Computed values

At the GGA-PBEsol level, InSb2O6 (P42/mnm) shows a volume per atom of 12.7 Å³ per atom.

According to r2SCAN+rVV10, alpha-Bi₂O₂(SeO₃) has a modulus of rigidity of 25 GPa and a Young's modulus E of 65 GPa.